DFT results

Compound & Symmetry & System & Method & Remark & Result \\
\hline
gallium(III) nitride & P63mc & decohesion at a (10-10) layer of interstitial oxygen atoms, wurtzite structure, 1.51 O per nm² or 1 per 4 primitive cells of the plane, neutral cell, cut between atomic planes 1.84 Å apart, with Ga and N outermost on both sides & r²SCAN & - & normal traction Tn at rigid opening δ = 0.25 Å 30.7 GPa; normal traction Tn at rigid opening δ = 0.45 Å 35.0 GPa; normal traction Tn at rigid opening δ = 0.65 Å 32.4 GPa; normal traction Tn at rigid opening δ = 0.9 Å 26.0 GPa; normal traction Tn at rigid opening δ = 1.4 Å 13.6 GPa; normal traction Tn at rigid opening δ = 2.2 Å 4.18 GPa \\
iridium & Fm-3m & cleavage along a (111) plane doped with Pd at Ir sites, 3.91 Pd per nm² or 1 per 4 primitive cells of the plane, neutral cell, cut between atomic planes 2.22 Å apart & r²SCAN & - & normal traction Tn at rigid opening δ = 0.25 Å 33.8 GPa; normal traction Tn at rigid opening δ = 0.45 Å 39.0 GPa; normal traction Tn at rigid opening δ = 0.65 Å 35.9 GPa; normal traction Tn at rigid opening δ = 0.9 Å 28.4 GPa; normal traction Tn at rigid opening δ = 1.4 Å 14.5 GPa; normal traction Tn at rigid opening δ = 2.2 Å 4.25 GPa \\
moly disilicide & I4/mmm & cleavage along a (001) plane doped with Ni at Mo sites, C11b structure, 2.44 Ni per nm² or 1 per 4 primitive cells of the plane, neutral cell, cut between atomic planes 1.33 Å apart, with Si outermost on both sides & r²SCAN & - & normal traction Tn at rigid opening δ = 0.25 Å 25.4 GPa; normal traction Tn at rigid opening δ = 0.45 Å 31.5 GPa; normal traction Tn at rigid opening δ = 0.54 Å 32.0 GPa; normal traction Tn at rigid opening δ = 0.65 Å 31.3 GPa; normal traction Tn at rigid opening δ = 0.9 Å 27.0 GPa; normal traction Tn at rigid opening δ = 1.4 Å 14.5 GPa \\
titanium monosilicide & Pnma & (001) cleavage, FeB-type structure, axes b < c < a, cut between atomic planes 1.28 Å apart, with Ti outermost on both sides & r²SCAN & - & normal traction Tn at rigid opening δ = 1.05 Å 22.2 GPa; normal traction Tn at rigid opening δ = 1.4 Å 13.7 GPa; normal traction Tn at rigid opening δ = 1.9 Å 7.07 GPa; normal traction Tn at rigid opening δ = 2.6 Å 2.96 GPa; normal traction Tn at rigid opening δ = 3.6 Å 0.71 GPa \\
copper & Fm-3m & cleavage along a (111) plane doped with Mn at Cu sites, 6.03 Mn per nm² or 1 per 3 primitive cells of the plane, neutral cell, cut between atomic planes 2.06 Å apart & r²SCAN & - & normal traction Tn at rigid opening δ = 0.25 Å 18.3 GPa; normal traction Tn at rigid opening δ = 0.45 Å 21.9 GPa; normal traction Tn at rigid opening δ = 0.49 Å 22.0 GPa; normal traction Tn at rigid opening δ = 0.65 Å 21.0 GPa; normal traction Tn at rigid opening δ = 0.9 Å 17.7 GPa; normal traction Tn at rigid opening δ = 1.4 Å 10.7 GPa \\
nickel monoaluminide & Pm-3m & (210) cleavage, cut between atomic planes 0.64 Å apart, with Ni outermost on one side and Al on the other & r²SCAN & r2SCAN probably overstates the clean faces' magnetism & normal traction Tn at rigid opening δ = 1.4 Å 18.1 GPa; normal traction Tn at rigid opening δ = 1.9 Å 10.6 GPa; normal traction Tn at rigid opening δ = 2.6 Å 4.97 GPa; normal traction Tn at rigid opening δ = 3.6 Å 1.66 GPa \\
NaCl & Fm-3m & cleavage on the (100) plane, cut between atomic planes 2.80 Å apart, with Na and Cl outermost on both sides & r²SCAN & - & normal traction Tn at rigid opening δ = 0.39 Å 3.23 GPa; normal traction Tn at rigid opening δ = 0.45 Å 3.17 GPa; normal traction Tn at rigid opening δ = 0.8 Å 2.62 GPa \\